First-principles data

At the r²SCAN+D3(BJ) level, the (010) surface of Mg5Rh6Sn (Cmmm) (6.6 Å film) shows a surface energy of 2.17 J/m^2.
At the r²SCAN+SOC level, the (101) surface of TaAs2 (I4/mmm) (9.5 Å film) (remark: doubtful: it includes the strain energy of another functional's geometry) shows a surface energy of 0.51 J/m^2.
According to DFT (PBEsol), a (100)-oriented surface of orthorhombic GaNi2Y2 (Immm, #71) (film thickness 8.3 Å) has a surface energy of 1.52 J/m^2.
At the hybrid DFT (HSE06) level, a (100)-oriented surface of tetragonal TiHf2Si2 (P4/mbm, #127) (film thickness 10.1 Å) (remark: doubtful: it includes the strain energy of another functional's geometry) shows a surface energy of 2.62 J/m^2.
At the r²SCAN+SOC level, a (100)-oriented surface of tetragonal MoTa2Si2 (P4/mbm, #127) (film thickness 13.1 Å) shows a surface energy of 2.52 J/m^2.
At the mBEEF level, the (001) surface of CaAs2 (Pnma) (5.2 Å film) (remark: doubtful: it includes the strain energy of another functional's geometry) shows a surface energy of 0.64 J/m^2.
At the DFT (r2SCAN) level, the (010) surface of Ti2VSi3 (Amm2) (9.3 Å film) shows a surface energy of 2.19 J/m^2.
According to hybrid DFT (HSE06), a (101)-oriented surface of tetragonal Ni4Sc5Mg (P4/mmm, #123) (film thickness 12.4 Å) (remark: doubtful: it includes the strain energy of another functional's geometry) has a surface energy of 1.66 J/m^2.